Formula & Symmetry & Method & Result \\
\hline
Y₂Se₃ & R3̄c & SOGGA & m_h* (harmonic average over directions) 0.401 m₀; G_H 18.88 GPa; Hill-averaged Young's modulus 51.62 GPa; second-order elastic constant C11 88.88 GPa; second-order elastic constant C12 58.84 GPa \\
ScAlSi & Cmcm & GGA-PBEsol & cell volume per atom 16.9 Å³ per atom \\